Compound  System  Method  Remark  Overall energy of reaction per atom etched [eV]
fluorinated monoclinic ZrO2(-111), with 18.0 F per nm²  reaction Zr* + 4 F* + 3 HBr(g) → Zr vacancy + ZrFBr3(g) + 3 HF(g) at a top Zr atom (originally bonded to 6 F; already out on the surface, 6.4 Å from its lattice site), in a rebuilt form of the surface, 1.33 nm² cell  ωB97M-V//r²SCAN+rVV10  r2SCAN+rVV10 missed its lab check on which materials etch; the surface has many rebuilt forms, and lower ones may exist; the surface is metastable, as it has a lower form  3.18